Computed values

With HSE06+BSE, we obtain for quicklime (under +3.6% shear between [110] and [001]) a refractive index at 589 nm including excitonic effects of 2.057. Experiment gives unstrained CaO (cubic, Fm-3m) a refractive index of 1.83 (at 589 nm, light microscopy). With PET-OMat-S (machine-learned potential), we obtain for CsCaCuSe2 (space group Cmme, no. 67) an average volume per atom of 34.5 Å³/atom. With PBEsol, we obtain for YNiB2 (space group Amm2, no. 38) (at a pressure of 4 GPa) (remark: without LO-TO splitting) an ω_max(Γ) of 1030 cm^-1. With MACE-MPA-0+D3(BJ) (machine-learned potential), we obtain for CsLiCdTe2 (space group I-4m2, no. 119) a c44 of 10.67 GPa, a polycrystalline Poisson's ratio ν (Hill average) of 0.260, a polycrystalline longitudinal elastic wave velocity vl of 2.580 km/s, a S-wave velocity of the polycrystalline material of 1.470 km/s and an elastic Debye temperature θD of 151.0 K. With rMS-RPBEl, we obtain for BaSrCa2Cu (space group P4/mmm, no. 123) an average volume per atom of 44.6 Å³/atom. With MACE-MPA-0 (machine-learned potential), we obtain for ScTiP (space group P4/nmm, no. 129) (remark: without LO-TO splitting) an ω_max(Γ) of 345 cm^-1. With r2SCAN, we obtain for FeIr2Rh (space group I-4m2, no. 119) (at a pressure of 4 GPa) a lattice constant a of 3.783 angstrom, a lattice parameter c of 7.535 angstrom, a mass per unit volume of 16.73 g/cm3, an avg. NN distance rNN of 2.670 angstrom, a d_min(Rh–first shell) of 2.670 angstrom and a maximum first-shell Rh–neighbour separation r_max of 2.675 angstrom. Calculations on ordered Sr0.25Ca0.75Ge (space group Cm, no. 8) with PBEsol yield a frequency of the lowest Γ-point optical mode (negative values denote imaginary frequencies) of 86.93 cm^-1.